Calculated properties

hydroxylated α-cristobalite SiO2(101) (single silanols, 4.9 OH/nm²), intact adsorbed ZrF4, adsorbed at an areal density of 0.61/nm² by r2SCAN on r2SCAN+rVV10 geometries → shift of the vacuum level by the adsorbate (relative to the adsorbate-free surface) 0.52 eV
Si(100)-(2×1) with every dimer capped by one OH and one H, the OH groups aligned on one side of the row, intact adsorbed HfI4, adsorbed at an areal density of 0.85/nm² by r2SCAN on r2SCAN+rVV10 geometries → shift of the vacuum level by the adsorbate (relative to the adsorbate-free surface) 0.90 eV
hydroxylated α-Al2O3(0001) surface with 15.3 bridging OH groups per nm², intact adsorbed AlMe, adsorbed at an areal density of 0.73/nm² by r2SCAN on r2SCAN+rVV10 geometries (remark: at best metastable, as a reacted form is lower; a bond of the surface opens) → shift of the vacuum level by the adsorbate (relative to the adsorbate-free surface) 1.38 eV
hydroxylated monoclinic HfO2(-111), with 2.3 terminal OH and 2.3 bridging OH per nm², adsorbed product of the step (O)2Hf(NEtMe)2* + H2O → (O)2Hf(NEtMe)(OH)* + HNEtMe (earlier: Hf(NEtMe)4 binds at O-H and loses NEtMe as HNEtMe, then the grafted group loses NEtMe as HNEtMe to another O-H), coverage 0.76 per nm² by r2SCAN on r2SCAN+rVV10 geometries (remark: the product may have lower forms) → shift of the vacuum level by the adsorbate (relative to the adsorbate-free surface) -0.35 eV